{"formula": "Ge", "sg": "Fd-3m, No. 227", "case": "ordered alloy with Se substituting for 1 of 16 Ge atoms, neutral Ge15Se supercell, space group F-43m, (111)[11-2] shear, all other stress components relaxed", "xc": "r2SCAN", "true shear stress (at 1.4% shear strain) [GPa]": 0.35, "true shear stress (at 3.5% shear strain) [GPa]": 0.80, "true shear stress (at 7% shear strain) [GPa]": 1.34, "true shear stress (at 10.5% shear strain) [GPa]": 1.86, "true shear stress (at 14% shear strain) [GPa]": 2.36, "true shear stress (at 17.5% shear strain) [GPa]": 2.86}
{"formula": "reaction Rh(EtCp)(cod)* → Rh(cyclo[C(CHCH3)CHCHCHCH])(cod)* + H* on Rh(211) precovered with 11.2 H per nm²", "case": "1.78 nm² cell, cod: 1,5-cyclooctadiene", "xc": "harmonic transition-state theory on r²SCAN+rVV10//rev-vdW-DF2", "remark": "the same calculation in rev-vdW-DF2 missed its lab check on clean surfaces' barriers; the slab's lower magnetic state isn't used; may be too fast, as any rise to the separated fragments isn't counted", "log10 of the reaction probability per collision from the gas (300 °C, if the layer doesn't block it)": 0.0}
{"formula": "F/W(110) at a coverage of 7.1 atoms/nm²", "case": "recoil ejection of W from the surface, kick along the outward normal to the W atom, which has 10 W-W and 2 W-F bonds to the surface and lies 1.55 Å below the highest atom, 0.85 nm² cell at 0 K, one trajectory after a recoil of 11.98 eV, the departing fragment being the kicked atoms with any ligands that hung on them, less any that have broken away", "xc": "r²SCAN molecular dynamics", "rise of the departing fragment (at 15.68 fs) [Å]": 0.54, "rise of the departing fragment (at 33.09 fs) [Å]": 1.06, "rise of the departing fragment (at 51.88 fs) [Å]": 1.54, "rise of the departing fragment (at 74.77 fs) [Å]": 2.07, "rise of the departing fragment (at 97.65 fs) [Å]": 2.52, "rise of the departing fragment (at 127.07 fs) [Å]": 3.00}
{"formula": "Si–Cl bond scission by HF2⁻(aq) in the Si(SiH3)3–Cl cluster representing a halogen-etched Si surface", "case": "1 further explicit water, etchant at 1 mol/L, associative path", "xc": "ωB97M-V/C-PCM//B3LYP-D4", "remark": "this method missed its lab check; no saddle was found, so a constrained structure stands in for it; with so few waters the separated reactants lie too high, so the etchant seems too reactive", "Gibbs energy of the second transition state relative to the separated reactants (Si-Cl breaks, 25 °C) [kJ/mol]": -20.5}
{"formula": "theta-Al2O3", "sg": "C2/m", "case": "Hf on Al's site next to a vacancy of Al, charge +1, spin 3/2, on the Al site with 4 O at a mean 1.77 Å and the Al site with 4 O at a mean 1.77 Å, about Cs symmetry, nucleus: Al with 4 O at 1.74 to 1.80 Å, 1.8 Å from the atom with the most spin, mean of 2 alike", "xc": "r²SCAN on HSE06 geometries", "remark": "the ground state is unsure; the isotropic part lacks core polarization", "isotropic ²⁷Al hyperfine coupling a [MHz]": -9.09, "axial ²⁷Al hyperfine coupling b (A∥ = a + 2b) [MHz]": 0.36}
{"formula": "a shorted capacitor of polar (Pca21) HfO2 (001) between Co-ended CoSi2(001) electrodes", "case": "8 cation planes thick, fluorite-type CoSi2 strained to fit the film, abrupt single-domain model, polarization counted from cubic fluorite", "xc": "PBEsol with a finer k-mesh on r²SCAN+rVV10 geometries", "remark": "the same calculation in r2SCAN+rVV10 missed its lab check; the electrode is strained by up to 5.6%; includes any change in the interface's bonding", "change in the electron barrier on polarization switching (pointing away from the electrode minus toward it) [eV]": -1.51}
{"formula": "NiF2(ads) → NiF(ads) + F(ads) on NiSi(010) (Ni/Si termination, b < a < c)", "xc": "r²SCAN+rVV10//rev-vdW-DF2", "remark": "this method puts whole depositions too far uphill", "reaction energy (each species adsorbed separately) [eV]": -1.71}
{"formula": "atomic Cl adsorbed on Si-terminated NiSi2(111) precovered with 15.6 Si per nm²", "case": "1.15 nm² cell", "xc": "r²SCAN+rVV10//rev-vdW-DF2", "remark": "the same calculation in rev-vdW-DF2 missed its lab check on clean surfaces", "adsorption energy (negative if bound) [eV]": -3.50, "change in adsorption energy from the clean surface (positive if weaker) [eV]": 0.17}